DFT results

With r2SCAN+rVV10 with HSE06 band edges, we obtain for the Td-WTe$_{2}$–ML antimonene interface (remark: this method failed a lab check: a barrier's change between two contacts, against spectra) a Φ$_{Bn}$ of 1.32 eV and a Φ$_{Bp}$ of 0.152 eV.